Calculated properties

Cr2TeO6, (001) thin film, ca. 9 Å thick by r2SCAN → ionization energy 7.32 eV
Cs2UI6 (10-10) in P-3m1, trigonal, film 14.3 angstroms in thickness by PBEsol → ionization energy 3.95 eV
ZrSnO4 (001) in C2/c, monoclinic, film 5.7 angstroms in thickness by PBEsol → ionization energy 5.62 eV
ordered Ge0.5Si0.5C (100) in Ama2, orthorhombic, film 7.9 angstroms in thickness by r2SCAN+SOC → ionization energy 4.89 eV